First-principles data

NbTaSi$_3$As in Cm, #8 | DFT-r2SCAN | average distance from the Si site to its first coordination shell 2.693 Å